First-principles data

Task: estimate the GGA-PBEsol result for Al3In2N5 (space group Immm) (on the lattice of Sc3In2N5) (remark: without LO-TO splitting).
Answer: highest phonon wavenumber at q = 0 (without LO–TO splitting) 600 cm-1

Q: What does MACE-MPA-0 (machine-learned potential) give for ordered Ta$_{0.375}$Nb$_{0.625}$N (space group P$\bar{6}$m2) (P$\bar{6}$m2 ordering, 19% unlike pairs) (remark: without LO-TO splitting)?
A: The highest phonon wavenumber at q = 0 (without LO–TO splitting) is 568 cm-1.

Q: What does r²SCAN+D3(BJ) give for C$_5$H$_5$NO$_3$ (space group Pnma) (under 2 GPa pressure) (remark: without LO-TO splitting)?
A: The highest phonon wavenumber at q = 0 (without LO–TO splitting) is 3229 cm-1.

Q: What does HSE06 give for B2 Mo$_{0.5}$W$_{0.5}$ (remark: without LO-TO splitting)?
A: The highest phonon wavenumber at q = 0 (without LO–TO splitting) is 189 cm-1.

Task: estimate the PET-OMAD-S (machine-learned potential) result for Ba$_2$NiPtSe$_6$ (space group P$\bar{3}$m1) (remark: without LO-TO splitting).
Answer: highest phonon wavenumber at q = 0 (without LO–TO splitting) 241 cm-1

Q: What does PET-MAD-S 1.6 (machine-learned potential) give for Ti$_3$ZnIn$_2$ (space group P4/mmm) (remark: without LO-TO splitting)?
A: The highest phonon wavenumber at q = 0 (without LO–TO splitting) is 231 cm-1.

Task: estimate the MACE-MPA-0 (machine-learned potential) result for Au4Cu (space group I4/mmm) (remark: without LO-TO splitting).
Answer: highest phonon wavenumber at q = 0 (without LO–TO splitting) 179 cm-1

Q: What does GGA-PBEsol give for B$_4$P$_3$As (space group P3m1) (remark: without LO-TO splitting)?
A: The highest phonon wavenumber at q = 0 (without LO–TO splitting) is 786 cm-1.

Q: What does SevenNet-0 (machine-learned potential) give for Sn$_2$Ge$_4$SeTe$_5$ (space group C2/m) (remark: without LO-TO splitting)?
A: The highest phonon wavenumber at q = 0 (without LO–TO splitting) is 153 cm-1.

Task: estimate the MEAM (force field) result for MnFe$_3$ (space group Pmmn) (remark: without LO-TO splitting).
Answer: highest phonon wavenumber at q = 0 (without LO–TO splitting) 249 cm-1

Q: What does GGA-PBEsol give for YIn$_2$BiTe$_4$ (space group P2/m) (remark: without LO-TO splitting)?
A: The highest phonon wavenumber at q = 0 (without LO–TO splitting) is 160 cm-1.

Q: What does PET-OMat-S (machine-learned potential) give for Hf$_2$FeAl (space group P4/mmm) (remark: without LO-TO splitting)?
A: The highest phonon wavenumber at q = 0 (without LO–TO splitting) is 280 cm-1.

Task: estimate the PET-OMat-S (machine-learned potential) result for Ti$_2$Si$_2$WC$_5$ (space group P3m1) (remark: without LO-TO splitting).
Answer: highest phonon wavenumber at q = 0 (without LO–TO splitting) 766 cm-1

Q: What does EAM (force field) give for MoWCo$_3$ (space group Cc) (remark: without LO-TO splitting)?
A: The highest phonon wavenumber at q = 0 (without LO–TO splitting) is 361 cm-1.

Q: What does MACE-MPA-0+D3(BJ) (machine-learned potential) give for AgGa4AlSe8 (space group P-42m) (remark: without LO-TO splitting)?
A: The highest phonon wavenumber at q = 0 (without LO–TO splitting) is 349 cm-1.

Task: estimate the GGA-PBEsol result for RbLi2BiCl6 (space group R-3) (remark: without LO-TO splitting).
Answer: highest phonon wavenumber at q = 0 (without LO–TO splitting) 299 cm-1